Computed values

hafnium(IV) silicate (space group I41/amd, no. 141), lanthanum substituting for hafnium complexed with hydrogen in an interstitial position (La_{Hf}–H_{i}), +1 charge state, S = 1/2, symmetry close to C1
functional: DD-PBE0 on HSE06 geometries
remark: the defect's images may have set the spin's place
total spin population on the H atoms: 0.00 electrons
total spin population on the Hf atoms: -0.02 electrons
total spin population on the La atoms: 0.00 electrons
total spin population on the O atoms: 1.03 electrons
total spin population on the Si atoms: -0.01 electrons

hafnium(IV) oxide (space group Pca21, no. 29), scandium substituting for hafnium complexed with hydrogen in an interstitial position (Sc_{Hf}–H_{i}), -1 charge state, S = 1/2, symmetry close to C1
functional: r2SCAN on HSE06 geometries
remark: this charge is never the stable one; the electron may be partly the host's own
total spin population on the H atoms: 0.25 electrons
total spin population on the Hf atoms: 0.42 electrons
total spin population on the O atoms: 0.33 electrons
total spin population on the Sc atoms: 0.01 electrons

hexagonal lanthanum sesquioxide (space group P-3m1, no. 164), yttrium substituting for lanthanum complexed with hydrogen in an interstitial position (Y_{La}–H_{i}), spin-1/2 center with charge 0, near-Cs symmetry
functional: HSE06 hybrid DFT
remark: this charge is never the stable one
total spin population on the H atoms: 0.65 electrons
total spin population on the La atoms: 0.00 electrons
total spin population on the O atoms: 0.35 electrons
total spin population on the Y atoms: 0.00 electrons